{"compound": "gallium zinc oxide (amorphous, 5 Ga per 1 Zn)", "system": "Ga atom (with a share of the trapped electrons; neighbours O at 1.86, 1.88 and 1.90 Å; nearest metal Ga at 2.40 Å; 2.78 Å from the defect) at interstitial H (charge -1; as a hydroxyl; nearest metals Ga at 2.5 Å, Ga at 2.8 Å, Ga at 2.8 Å, Ga at 2.8 Å and Zn at 3.2 Å)", "method": "HSE06 on r²SCAN geometries", "remark": "such values missed their lab check; a learned potential made the glass; metals trap two of the electrons", "quadrupole coupling C_Q of ⁷¹Ga [MHz]": -28.0, "field-gradient asymmetry η": 0.26}
{"compound": "indium gallium oxide (amorphous, 1 In per 5 Ga)", "system": "Ga atom (bonded to 4 O; 3.59 Å from the defect) at interstitial H (charge +1; as a hydroxyl; nearest metals Ga at 2.3 Å, Ga at 2.5 Å, Ga at 2.5 Å, Ga at 2.7 Å and Ga at 3.2 Å)", "method": "r²SCAN", "remark": "such values missed their lab check; a learned potential made the glass", "quadrupole coupling C_Q of ⁷¹Ga [MHz]": 23.0, "field-gradient asymmetry η": 0.57}
{"compound": "indium gallium oxide (amorphous, 1 In per 2 Ga)", "system": "Ga atom (bonded to 5 O at 1.86 to 2.06 Å) (the lower in coupling of 2 such), no defects, quench #8", "method": "r²SCAN with semicore states", "remark": "such values missed their lab check; a learned potential made the glass", "quadrupole coupling C_Q of ⁷¹Ga [MHz]": -15.7}
{"compound": "amorphous oxide with a metal composition of In:Ga:Zn = 2:3:1", "system": "Ga atom (bonded to 5 O; 3.55 Å from the defect) at an O vacancy holding one H (charge -1; as H on metal; the missing O was bonded to 2 In and 2 Ga; nearest metals In at 1.6 Å, In at 2.1 Å, Ga at 2.2 Å, Ga at 2.3 Å and Zn at 3.4 Å)", "method": "HSE06 on r²SCAN geometries", "remark": "such values missed their lab check; a learned potential made the glass; metals trap two of the electrons, and in HSE06 such forms are almost never as stable as charge +1", "quadrupole coupling C_Q of ⁷¹Ga [MHz]": -20.0}
{"compound": "amorphous oxide with a metal composition of In:Ga:Zn = 1:4:1", "system": "Ga atom (bonded to 6 O at 1.91 to 2.26 Å), no defects, quench #4", "method": "r²SCAN with semicore states", "remark": "such values missed their lab check; a learned potential made the glass", "quadrupole coupling C_Q of ⁷¹Ga [MHz]": 17.9}
{"compound": "amorphous In-Ga oxide (In:Ga = 2:1)", "system": "Ga atom (bonded to 4 O; 3.53 Å from the defect) at interstitial H (charge -1; as H on metal; nearest metals In at 1.8 Å, In at 2.0 Å, In at 3.0 Å, In at 3.4 Å and Ga at 3.5 Å)", "method": "HSE06 on r²SCAN geometries", "remark": "such values missed their lab check; a learned potential made the glass; usually not the lowest form at this charge; includes a lasting rearrangement of the glass", "quadrupole coupling C_Q of ⁷¹Ga [MHz]": -13.3}
{"compound": "a-Ga2O3", "system": "Ga atom (bonded to 4 O at 1.83 to 1.92 Å) (the higher in coupling of 2 such), no defects, quench #6", "method": "r²SCAN with semicore states", "remark": "such values missed their lab check; a learned potential made the glass", "quadrupole coupling C_Q of ⁷¹Ga [MHz]": 35.0}
{"compound": "amorphous Ga-Zn oxide (Ga:Zn = 2:1)", "system": "Ga atom (bonded to 5 O; to 4 O without the defect; 2.40 Å from the defect) at interstitial H (charge +1; as a hydroxyl; nearest metals Ga at 2.3 Å, Ga at 2.4 Å, Ga at 2.6 Å, Ga at 3.3 Å and Ga at 3.3 Å)", "method": "LAK on r²SCAN geometries", "remark": "such values missed their lab check; a learned potential made the glass", "quadrupole coupling C_Q of ⁷¹Ga [MHz]": -10.9}
{"compound": "gallium zinc oxide (amorphous, 1 Ga per 2 Zn)", "system": "Ga atom (bonded to 4 O; 2.92 Å from the defect) at interstitial H (charge -1; as H on metal; nearest metals Zn at 1.6 Å, Zn at 1.7 Å, Zn at 2.3 Å, Zn at 2.5 Å and Ga at 2.9 Å)", "method": "r²SCAN", "remark": "such values missed their lab check; a learned potential made the glass; usually not the lowest form at this charge", "quadrupole coupling C_Q of ⁷¹Ga [MHz]": 15.5, "field-gradient asymmetry η": 0.82}
{"compound": "gallium zinc oxide (amorphous, 1 Ga per 1 Zn)", "system": "Ga atom (bonded to 4 O at 1.81 to 1.87 Å), no defects, quench #5", "method": "LAK on r²SCAN geometries", "remark": "such values missed their lab check; a learned potential made the glass", "quadrupole coupling C_Q of ⁷¹Ga [MHz]": 15.8}
{"compound": "indium gallium oxide (amorphous, 1 In per 1 Ga)", "system": "Ga atom (bonded to 4 O; 2.76 Å from the defect) at an O vacancy (charge +2; the missing O was bonded to 3 Ga; nearest metals Ga at 2.2 Å, Ga at 2.2 Å, Ga at 2.8 Å, Ga at 2.9 Å and Ga at 3.5 Å)", "method": "HSE06 on r²SCAN geometries", "remark": "such values missed their lab check; a learned potential made the glass", "quadrupole coupling C_Q of ⁷¹Ga [MHz]": 17.4}
{"compound": "amorphous oxide with a metal composition of In:Ga:Zn = 3:2:1", "system": "Ga atom (bonded to 5 O; 3.15 Å from the defect) at interstitial H (charge +1; as a hydroxyl; nearest metals Ga at 2.4 Å, In at 2.6 Å, Ga at 2.7 Å, Ga at 3.1 Å and Ga at 3.2 Å)", "method": "LAK on r²SCAN geometries", "remark": "such values missed their lab check; a learned potential made the glass; includes a lasting rearrangement of the glass; the sign means little, as η is near 1", "quadrupole coupling C_Q of ⁷¹Ga [MHz]": -4.7}
{"compound": "amorphous oxide with a metal composition of In:Ga:Zn = 1:3:6", "system": "Ga atom (bonded to 4 O at 1.82 to 1.86 Å), no defects, quench #6", "method": "LAK on r²SCAN geometries", "remark": "such values missed their lab check; a learned potential made the glass", "quadrupole coupling C_Q of ⁷¹Ga [MHz]": 14.4}